{"compound": "non-crystalline InGaZnO4 formed by cooling at 3 kelvin per picosecond", "system": "O atom (bonded to 2 In and 1 Ga; 3.91 Å from the defect) at an O vacancy (charge +2; the missing O was bonded to 2 In, 1 Ga and 1 Zn; nearest metals In at 2.4 Å, In at 2.5 Å, Zn at 2.5 Å, Ga at 2.9 Å and Ga at 3.4 Å)", "method": "HSE06 on r2SCAN geometries", "remark": "such values missed their lab check; a learned potential made the glass", "quadrupole coupling C_Q of ¹⁷O [MHz]": 5.89}